{"compound": "VPt3Se6Te2", "space_group": "P3m1", "system": "+2% uniaxial strain along [11-20]", "method": "DFT-LDA", "spin polarisation of the electronic states near the Fermi level [%]": 45.81, "highest spin magnetic moment among all atomic sites [Bohr magnetons]": 1.531}
{"compound": "CdSrCrSnO6", "space_group": "#216", "method": "GAM", "spin polarisation of the electronic states near the Fermi level [%]": 99.50, "highest spin magnetic moment among all atomic sites [Bohr magnetons]": 2.216}
{"compound": "RhFeNi2O6", "space_group": "#146", "system": "ordered R3 structure with 75% unlike-atom pairs", "method": "r²SCAN", "spin polarisation of the electronic states near the Fermi level [%]": 86.67}
{"compound": "Y3CoZn2", "space_group": "#123", "method": "DFT-LDA", "spin polarisation of the electronic states near the Fermi level [%]": -7.58, "highest spin magnetic moment among all atomic sites [Bohr magnetons]": 0.260}
{"compound": "Nb2SnVS8", "space_group": "#25", "method": "r2SCAN+D3(BJ)-ATM", "remark": "doubtful", "spin polarisation of the electronic states near the Fermi level [%]": -11.53}
{"compound": "Ni2Cu4Al", "space_group": "#160", "method": "GGA-PBEsol", "remark": "doubtful", "spin polarisation of the electronic states near the Fermi level [%]": -22.42}
{"compound": "HfVSe2Te2", "space_group": "P-3m1", "method": "rev-vdW-DF2", "spin polarisation of the electronic states near the Fermi level [%]": 61.62, "highest spin magnetic moment among all atomic sites [Bohr magnetons]": 1.393}
{"compound": "AuCu3-type GdSn3", "method": "GGA-PBEsol", "remark": "not the ground state; doubtful", "spin polarisation of the electronic states near the Fermi level [%]": -29.75}
{"compound": "BaFeGeO6", "space_group": "#149", "method": "r²SCAN", "spin polarisation of the electronic states near the Fermi level [%]": 76.29, "highest spin magnetic moment among all atomic sites [Bohr magnetons]": 2.396}
{"compound": "Hf3FeIr2", "space_group": "#123", "system": "biaxial ε∥ = +1.2%, (001) plane", "method": "SOGGA", "spin polarisation of the electronic states near the Fermi level [%]": 24.93, "highest spin magnetic moment among all atomic sites [Bohr magnetons]": 0.860, "strain energy [meV/atom]": 2.426, "half-trace of the in-plane stress tensor (compression negative) [GPa]": 2.888}
{"compound": "Mn23C6", "space_group": "#225", "system": "at 1.5 gigapascals", "method": "BEEF-vdW", "remark": "doubtful: the cells may be in different spin or electronic states, so their differences needn't come from the stated change", "spin polarisation of the electronic states near the Fermi level [%]": 9.10, "highest spin magnetic moment among all atomic sites [Bohr magnetons]": 2.230}
{"compound": "MnTiVO4", "space_group": "Cm", "system": "+1.6% biaxial strain in the (010) plane", "method": "GGA-PBEsol", "spin polarisation of the electronic states near the Fermi level [%]": -57.84, "highest spin magnetic moment among all atomic sites [Bohr magnetons]": 4.176, "strain energy [meV/atom]": 4.814, "half-trace of the in-plane stress tensor (compression negative) [GPa]": 5.015}